Compound & Symmetry & System & Functional & Electronic density of states near the Fermi level (within about 0.4 eV) [states/eV per atom] \\
\hline
TiNiAl2 & #156 & Au substituting for Ni (Au_Ni), substitution level 1/9 & GGA-PBEsol & 0.697 \\